Relaxed structures from a DFT study of the gas-phase ligand exchange IrHF5 + BH3 → IrH2F4 + BH2F

They can include metastable forms and fragments. Learned potentials proposed many of the starting structures.

An intermediate (1 B, 5 F, 4 H and 1 Ir atoms, quartet), relaxed in ωB97X-D3(BJ):
11
pbc="F F F"
Ir 0.682 0.573 -1.061
F -0.231 1.937 -1.995
F 1.521 -0.812 -0.052
F -1.04 0.441 0.561
F 1.513 1.825 -0.019
F -0.234 -0.703 -2.005
H 1.815 0.606 -2.097
B -1.169 -0.572 1.495
H -2.062 -0.531 2.278
H -0.762 -1.704 1.051
H -0.033 -1.061 1.844

The reactants' complex (1 B, 5 F, 4 H and 1 Ir atoms, quartet), relaxed in ωB97X-D3(BJ):
11
pbc="F F F"
Ir 0.085 -0.386 1.138
F -1.607 0.437 0.074
F -0.36 -2.055 0.552
F 1.048 -0.116 -0.63
F 0.613 1.299 1.599
F -0.857 -0.606 2.722
H 1.338 -0.968 1.842
B 0.231 0.495 -1.775
H 0.009 -0.346 -2.595
H -1.069 0.616 -0.984
H 0.57 1.63 -1.943
